C4Hf2NbV (space group #2), chlorine substituting for carbon (Cl_C) (next to 3 Hf, 1 Nb and 2 V), 1 in 16 / PBEsol / energy of substitution: 0.20 eV
MgHg4SeTe4 (space group Imm2), (010) surface, 4.6 Å film / r2SCAN / VBM depth below vacuum: 5.32 eV
Bi2Ge2Se5 (space group #164) / LDA / C13: 35.79 GPa / C33: 69.72 GPa / C44: 45.79 GPa / ν_H: 0.232
Ca2Zn3Ga4Si (space group C222), Sn substituting for Ga (site 3 of 3), 1 in 12 / AM05 / density of states within about 0.4 eV of the Fermi energy: 0.271 states/eV per atom
C5OZr6 (space group #12) / r2SCAN / density of states within about 0.4 eV of the Fermi energy: 0.209 states/eV per atom / isotropic shear modulus μ (Hill approximation): 174.4 GPa / aggregate Young's modulus Y (VRH): 416.6 GPa / ν_H: 0.195 / aggregate compressional wave velocity V_P: 8.300 km s⁻¹ / v_t (polycrystal): 5.111 km s⁻¹
Sr2LuBiO6 (space group P21/c), (010) surface, 11.9 Å film / optB88-vdW / VBM depth below vacuum: 5.58 eV
AuNbTa4 (space group #38) / SevenNet-l3i5 (machine-learned potential) / average volume per atom: 18.3 Å^3/atom
AuCuPdSn2, (11-20) film, about 9 Å thick (on the ordered crystal's own axes), with In for the outermost Sn / BEEF-vdW / density of states within about 0.2 eV of the Fermi energy: 0.409 states/eV per atom
PbSeSn4Te4 (space group #139) / r2SCAN / unit-cell parameter a: 4.463 Å / c lattice constant: 31.97 Å / theoretical density: 6.632 g cm⁻³ / ⟨d_NN⟩: 3.133 Å / average distance from Se to its 6 nearest neighbors: 3.130 Å
Al4NiZn (space group #141), (110) facet, 8.2 Å film / HSE06 (remark: doubtful: it includes the strain energy of another functional's geometry) / E_surf: 1.38 J/m²
Bi2S2Te (space group R-3m), sheet, 3 layers / PBEsol+D3(BJ) / electron affinity χ: 4.90 eV
BSb2Ti6 (space group #189), hafnium substituting for titanium (Hf_Ti) (14-fold site), 1 in 18 / r2SCAN / density of states within about 0.4 eV of the Fermi energy: 0.569 states/eV per atom
pyrochlore O7V2Y2, indium substituting for vanadium (In_V), 1 in 8 / PBEsol / energy of substitution: 2.43 eV
Zr2VCo3 (space group P63/mmc), (10-10) surface, 8.7 Å film / HSE06 / density of states within about 0.2 eV of the Fermi energy: 0.646 states/eV per atom
EuTl3 (space group #221) / r2SCAN / density of states within about 0.2 eV of the Fermi energy: 0.714 states/eV per atom / mean carrier speed at the Fermi energy: 6.527 10⁵ m/s / spin polarisation of the electronic states near the Fermi level: 23.45 % / highest spin magnetic moment among all atomic sites: 6.532 μ_B
S2Se5TeZr4 (space group #156), arsenic substituting for sulfur (As_S) (site 1 of 2), 1 in 6 / r²SCAN+D3(BJ) / unit-cell parameter a: 3.783 Å / c lattice constant: 24.50 Å / mean dopant-site bond length (CN = 3): 2.666 Å / ΔV_atom/V_atom: -0.523 %